First-principles data

When NaLiTa2O6 in R3 (R3 order with 46% unlike pairs) is calculated with SG4, the configurational energy relative to the ordered R3 structure containing 100% unlike pairs is 20.64 meV per atom.